surface reaction NH_ad → H_ad + N_ad on Rh(211) in the presence of 9.4 coadsorbed NH per nm², 1.07 nm² cell
functional: harmonic transition-state theory on r2SCAN+rVV10//rev-vdW-DF2
remark: the same calculation in rev-vdW-DF2 missed its lab check on clean surfaces' barriers; the slab's lower magnetic state isn't used
log10 of the forward rate constant in s⁻¹ at 200 °C: 6.8
log10 of the forward rate constant in s⁻¹ at 300 °C: 7.9
log10 of the forward rate constant in s⁻¹ at 400 °C: 8.6